First-principles data

## Al2SeS2 (I4_1md, No. 109)
r2SCAN+rVV10 results
lowest optical phonon frequency at Γ: 67 cm^-1
ω_max(Γ) with LO–TO splitting: 528 cm^-1
average frequency ω_avg of the polar lattice vibrations: 171 cm^-1

## V2Mn3Al (P-3m1, No. 164)
r2SCAN results
lowest optical phonon frequency at Γ: 183 cm^-1
highest Γ-point phonon frequency without LO–TO splitting: 357 cm^-1

## Ba2CuTeO6 (I4/mmm, No. 139)
r2SCAN+U results
lowest optical phonon frequency at Γ: 54 cm^-1

## TbCrO4 (I41/amd)
r2SCAN+U results
lowest optical phonon frequency at Γ: 87 cm^-1

## Li4Ni3Sn3Sb2O16 (Cm)
r2SCAN+U results
lowest optical phonon frequency at Γ: 93 cm^-1

## triclinic nickel metavanadate
r2SCAN+U results
lowest optical phonon frequency at Γ: 112 cm^-1

## Mg4Te3S (Pmm2)
r2SCAN+rVV10 results
lowest optical phonon frequency at Γ: 48 cm^-1
ω_max(Γ) with LO–TO splitting: 356 cm^-1
average frequency ω_avg of the polar lattice vibrations: 263 cm^-1

## Rb2Sb4S7 (P2_1/c, No. 14)
r2SCAN+rVV10 results
lowest optical phonon frequency at Γ: -25 cm^-1
ω_max(Γ) with LO–TO splitting: 350 cm^-1

## zinc indium selenide (ZnIn2Se4) (I-4, No. 82)
r2SCAN+rVV10 results
lowest optical phonon frequency at Γ: 67 cm^-1
highest phonon frequency: 239.3 cm^-1

## AlTi2O5 (Cmc2_1, No. 36)
r2SCAN+U results
lowest optical phonon frequency at Γ: 142 cm^-1

## La3InTe6 (P2_1/m, No. 11)
r2SCAN+rVV10 results
lowest optical phonon frequency at Γ: 14 cm^-1
ω_max(Γ) with LO–TO splitting: 188 cm^-1
average frequency ω_avg of the polar lattice vibrations: 33 cm^-1

## Fe11O12 (P-1, No. 2)
r2SCAN+U results
lowest optical phonon frequency at Γ: 116 cm^-1

## GeAsSe (Pnna)
r2SCAN+rVV10 results
lowest optical phonon frequency at Γ: 26 cm^-1
ω_max(Γ) with LO–TO splitting: 323 cm^-1
average frequency ω_avg of the polar lattice vibrations: 75 cm^-1

## Ni2In-type CaF2 (P63/mmc)
r2SCAN+rVV10 results
lowest optical phonon frequency at Γ: -115 cm^-1
ω_max(Γ) with LO–TO splitting: 548 cm^-1

## Hg3BeTe4 (P-43m, No. 215)
r2SCAN+rVV10 results
lowest optical phonon frequency at Γ: 15 cm^-1
ω_max(Γ) with LO–TO splitting: 400 cm^-1
average frequency ω_avg of the polar lattice vibrations: 53 cm^-1

## SrZrSi2O7 (P21/c)
r2SCAN+rVV10 results
lowest optical phonon frequency at Γ: 71 cm^-1
ω_max(Γ) with LO–TO splitting: 1125 cm^-1

## tetragonal thallium indium ditelluride
r2SCAN+rVV10 results
lowest optical phonon frequency at Γ: 22 cm^-1
ω_max(Γ) with LO–TO splitting: 189 cm^-1
max. principal static dielectric constant ε_s: 43.5

## Cs2HgGeTe4 (I-42m, No. 121)
r2SCAN+rVV10 results
lowest optical phonon frequency at Γ: 26 cm^-1
ω_max(Γ) with LO–TO splitting: 231 cm^-1

## Na2AgP (Cmcm)
r2SCAN+rVV10 results
lowest optical phonon frequency at Γ: 70 cm^-1
ω_max(Γ) with LO–TO splitting: 352 cm^-1

## wurtzite zinc telluride (P6_3mc, No. 186)
r2SCAN+rVV10 results
lowest optical phonon frequency at Γ: 41 cm^-1
ω_max(Γ) with LO–TO splitting: 209 cm^-1
average frequency ω_avg of the polar lattice vibrations: 182 cm^-1